Calculated properties

formula  symmetry  case  theory  remark  result
Y(CN2)F  P2_1/m  S at the F position (S_{F})  r²SCAN with HSE06 band edges  -  transition level above valence band (+1/0) 1.57 eV; transition level below conduction band (+1/0) 2.99 eV; transition level above valence band (0/-1) 1.75 eV; transition level below conduction band (0/-1) 2.81 eV
TeSe2  R-3m  interstitial Li  HSE06  -  transition level above valence band (+1/0) 0.41 eV; transition level below conduction band (+1/0) 0.00 eV
Zn2WO4  C2/c  F on O's site, site 8f at 0.15 0.29 0.68  HSE06  further charges may be stable  transition level above valence band (+1/0) 0.69 eV; transition level below conduction band (+1/0) 1.18 eV; transition level above valence band (0/-1) 1.12 eV; transition level below conduction band (0/-1) 0.75 eV
HfZrO4 (HZO)  P2_1  Zr self-interstitial (Zr_{i})  r²SCAN with HSE06 band edges  further charges may be stable  transition level above valence band (+1/0) 4.00 eV; transition level below conduction band (+1/0) 1.71 eV
MgBeSn2P4  I-4  C at the P position (C_{P})  HSE06  further charges may be stable  transition level above valence band (0/-1) 0.15 eV; transition level below conduction band (0/-1) 1.72 eV
Cu2Al2Se3S  C2  Cu monovacancy (V_{Cu})  DD-RSH-CAM  -  transition level above valence band (0/-1) 0.12 eV; transition level below conduction band (0/-1) 3.09 eV
delafossite CuRhO2  R-3m  Zn on Cu's site  r²SCAN with HSE06 band edges  further charges may be stable  transition level above valence band (+1/0) 2.08 eV; transition level below conduction band (+1/0) 0.17 eV
alpha-alumina  R-3c  Hf at the Al position complexed with C at the Al position (Hf_{Al}–C_{Al})  HSE06  C_Al–Hf_Al(0) has rearranged away from the named sites; C_Al–Hf_Al(-2) has rearranged away from the named sites  transition level above valence band (0/-2) 5.87 eV; transition level below conduction band (0/-2) 2.24 eV
Mg3ZnO4  Pmmm  Zn monovacancy (V_{Zn})  HSE06  -  transition level above valence band (-1/-2) 0.61 eV; transition level below conduction band (-1/-2) 4.27 eV
CaGa2Se4 (calcium selenogallate)  Fddd  antisite Se on the Ga sublattice (Se_{Ga}), Wyckoff site 32h, x = 0.08, y = 0.3, z = 0.25  r²SCAN with HSE06 band edges  -  transition level above valence band (+3/+1) 0.20 eV; transition level below conduction band (+3/+1) 2.84 eV; transition level above valence band (-1/-3) 2.35 eV; transition level below conduction band (-1/-3) 0.68 eV
Sc2Se2S  C2/m  Se monovacancy (V_{Se})  HSE06  further charges may be stable  transition level above valence band (+2/+1) 1.48 eV; transition level below conduction band (+2/+1) 0.05 eV; transition level above valence band (+1/0) 1.52 eV; transition level below conduction band (+1/0) 0.01 eV
IrP3O9  P-1  O monovacancy (V_{O}), atomic position 2i: 0.33, 0.88, 0.07  r²SCAN with HSE06 band edges  further charges may be stable  transition level above valence band (0/-1) 3.10 eV; transition level below conduction band (0/-1) 1.13 eV
AgZn2GaSe4  Pm  Se monovacancy (V_{Se}), Wyckoff site 1a, x = 0.14, y = 0, z = 0.34  r²SCAN with HSE06 band edges  further charges may be stable  transition level above valence band (+2/0) 0.15 eV; transition level below conduction band (+2/0) 0.41 eV
ZrSiO4  I41/amd  P on Si's site next to a vacancy of Si  HSE06  P_Si–v_Si can rearrange into a lower defect  transition level above valence band (0/-3) 2.60 eV; transition level below conduction band (0/-3) 3.85 eV
UO2Cl2 (uranyl chloride)  Pnma  U self-interstitial (U_{i})  r²SCAN with HSE06 band edges  further charges may be stable  transition level above valence band (+1/0) 2.14 eV; transition level below conduction band (+1/0) 1.29 eV
Hf3GeO8  P-43m  O self-interstitial (O_{i})  r²SCAN with HSE06 band edges  further charges may be stable  transition level above valence band (+1/0) 1.01 eV; transition level below conduction band (+1/0) 5.09 eV; transition level above valence band (0/-2) 2.62 eV; transition level below conduction band (0/-2) 3.48 eV